At the r²SCAN+rVV10 level, the reaction H* + H* → H2(g) (recombinative desorption) at neighbouring atoms of two dimers in one row (Ge-H and Ge-H) on otherwise clean Si(001)-2×1, with its top layer of Ge (2.36 nm² cell) shows a zero-point correction to the activation barrier (from the start of the path) of -0.12 eV.

According to r²SCAN+rVV10, the etch step (*NH)(*O)2SiF + H(g) → (*O)2SiHF + *NH• (H• breaking the Si-N back bond, from the Si side; NH in place of one of the site's O neighbours) on α-cristobalite SiO2(101) with 4.9 Q3 silanols per nm² (1.63 nm^2 surface supercell) (remark: the saddle may be that of another motion) has a zero-point correction to the activation barrier (from the adsorbed state) of 0.13 eV and a zero-point correction to the transition-state energy (relative to the separated reactants) of 0.16 eV.

At the r²SCAN+rVV10 level, the ligand transfer F* + AlCl(CH3)2 → CH3* + AlFCl(CH3), which hands CH3 to a top Ga atom (originally bonded to 5 F) on GaF3(01-12) at its fivefold site (2.01 nm² cell) shows a zero-point correction to the activation barrier (from the adsorbed state) of -0.01 eV, a zero-point correction to the transition-state energy (relative to the separated reactants) of 0.05 eV, a zero-point correction to the adsorption energy before reaction of 0.06 eV and a zero-point correction to the reaction energy (from the separated reactants to the separated products) of 0.03 eV.

According to r²SCAN+rVV10, the reaction Si-H* + MoO2Cl2 → Si-MoO2Cl* + HCl (ligand exchange on a hydrogen-ended surface) on H-terminated Si(110) with one H per top-layer Si atom (periodic surface cell, 1.25 nm²) has a zero-point correction to the activation barrier (from the adsorbed state) of -0.08 eV, a zero-point correction to the transition-state energy (relative to the separated reactants) of -0.06 eV, a zero-point correction to the adsorption energy before reaction of 0.01 eV and a zero-point correction to the reaction energy (from the separated reactants to the separated products) of -0.05 eV.